[r2SCAN meta-GGA] Ru3La2 in #64: compression modulus = 101 GPa
[r²SCAN+U] Ge2MoO6 in #15: hole mass parallel to the c-axis = 1.9 m_e, hole mass along the b-axis = 6.1 m_e, hole effective mass perpendicular to the bc plane = 32 m_e
[r²SCAN+rVV10] Cm2Cu2I in #187: N_6d(E_F) of curium in states/(eV·Cm atom) = 0.71, N_5f(E_F) of curium in states/(eV·Cm atom) = 0.12, Cu 3d PDOS at E_F (states/eV/Cu atom) = 0.056, I 5p PDOS at E_F (states/eV/I atom) = 0.041
[r2SCAN meta-GGA] Zn3Au9La in #12: interband part of Im ε(ω) at a photon energy of 0.5 eV = 113, interband part of Im ε(ω) at a photon energy of 0.75 eV = 74, interband part of Im ε(ω) at a photon energy of 1 eV = 47, interband part of Im ε(ω) at a photon energy of 1.25 eV = 34, interband part of Im ε(ω) at a photon energy of 1.5 eV = 26, interband part of Im ε(ω) at a photon energy of 2 eV = 14